With DFT-r2SCAN, we obtain for LiCaHg (Pnma) a principal plasma energy ratio ħω_p,mid/ħω_p,max of 0.91. Calculations on BiSr (P6_3/mmc) with DFT-r2SCAN yield a principal plasma energy ratio ħω_p,mid/ħω_p,max of 0.16.